tantalum tungsten molybdenum nitride (TaW3Mo2N6) in P3m1, v_N[0] center (site 6 of 6), 48-atom cell, from the pure elements by r2SCAN+D3(BJ) → energy of formation 1.53 eV
scandium ruthenium phosphide (Sc2Ru12P7) in P-6, v_P[0] center (5-fold site), 42-atom cell, from the pure elements by r2SCAN → energy of formation 4.70 eV
TiMnRhSn intermetallic in F-43m, v_Sn[0] center, 32-atom cell, from the pure elements by MACE-MPA-0+D3(BJ) (machine-learned potential) → energy of formation 3.20 eV
Lu2GeSiO7 in Cm, H_i[0] center, 33-atom cell, from the pure elements by PBEsol → energy of formation 2.43 eV
CdZn3S3Se in Pma2, v_Se[0] center, 32-atom cell, from the pure elements by LDA (remark: doubtful: it includes the strain energy of another functional's geometry) → energy of formation 3.58 eV
W3Mo5 intermetallic in Im-3m, C_i[0] center, 32-atom cell, W-rich by r2SCAN+SOC (remark: doubtful: it includes the strain energy of another functional's geometry) → energy of formation 1.80 eV
Ti2V2C3N in R-3m, neutral V vacancy, 32-atom cell, from the pure elements by PET-OMat-S (machine-learned potential) → energy of formation 5.02 eV
Sc4SnN2S in P-6m2, v_N[0] center, 32-atom cell, from the pure elements by LDA (remark: doubtful: it includes the strain energy of another functional's geometry) → energy of formation 5.39 eV
TiFe3Al2 intermetallic in P4/mmm, v_Al[0] center, 24-atom cell, from the pure elements by SevenNet-0 (machine-learned potential) → energy of formation 3.42 eV
MnFe2Co3Ni6 intermetallic in P2/m, v_Fe[0] center, 24-atom cell, from the pure elements by LDA (remark: doubtful: it includes the strain energy of another functional's geometry) → energy of formation 2.65 eV
Ti3Pd2Al2 in R-3m, neutral Al-on-Ti antisite (next to 6 Al, 4 Pd and 4 Ti), 28-atom cell, from the pure elements by SevenNet-0 (machine-learned potential) → energy of formation -0.25 eV
yttrium gallium tin germanide (Y2GaSnGe) in P2_1/m, v_Y[0] center, 30-atom cell, from the pure elements by SevenNet-0 (machine-learned potential) → energy of formation 2.62 eV